Calculated properties

Cl2Se3 in P2_1/c, No. 14, [100] axis strained uniaxially by -2.4% by PBE+D3(BJ) => strain-induced change in total energy 1.180 meV atom⁻¹, uniaxial stress σ (positive in tension) -0.604 GPa